Simulation summary

AuSr2As (space group #225) by GGA-PBE → ρ 6.62 g/cm3, cohesive energy of the solid 3.28 eV per atom
IrB (space group P-6m2) by r²SCAN → ρ 15.67 g/cm3, energy above the convex hull of competing phases 46 meV/atom, cohesive energy of the solid 6.87 eV per atom, density of states at the Fermi level 0.41 per eV per atom
MnNi2Zn2 (space group R-3m) by r²SCAN → ρ 8.25 g/cm3, energy above the convex hull of competing phases 28 meV/atom, cohesive energy of the solid 3.32 eV per atom, density of states at the Fermi level 0.38 per eV per atom
TiMnSr2O6 (space group #123) by r²SCAN+U → ρ 5.42 g/cm3, energy above the convex hull of competing phases 21 meV/atom